DFT results

C$_{12}$H$_{12}$Cl$_{2}$N$_{2}$O$_{3}$ in P$\bar{1}$, #2 was studied in r2SCAN+rVV10, where its electron density of states mass equals 17 m_e, its effective density of conduction states at 300 K equals 1.8e+21 per cm³, its distance to the next conduction band equals 0.03 eV, its hole mass equals 6.6 m_e, its hole density of states mass equals 7.7 m_e and its effective density of valence states at 300 K equals 5.4e+20 per cm³.

Within r2SCAN+rVV10, AgHfCl6 in C2/m is found to have an electron density of states mass of 10 m_e, an effective density of conduction states at 300 K of 8.2e+20 per cm³, a distance to the next conduction band of its spin of 3.04 eV, a hole mass of 5.2 m_e, a hole density of states mass of 7.1 m_e and an effective density of valence states at 300 K of 4.7e+20 per cm³.

CsRbPuBr$_{6}$ in P$\bar{3}$1c, #163 was studied in r2SCAN+rVV10, where its electron density of states mass equals 14 m_e, its effective density of conduction states at 300 K equals 1.4e+21 per cm³, its distance to the next conduction band of its spin equals 0.00 eV, its distance to the conduction bottom of the other spin equals 1.12 eV, its hole mass equals 3.8 m_e and its hole density of states mass equals 5.0 m_e.

K6Br3Cl2F in C2/m was studied in r2SCAN+rVV10, where its electron density of states mass equals 0.43 m_e, its effective density of conduction states at 300 K equals 7.1e+18 per cm³, its distance to the next conduction band equals 1.97 eV, its hole mass equals 3.9 m_e, its hole density of states mass equals 6.5 m_e and its effective density of valence states at 300 K equals 4.1e+20 per cm³.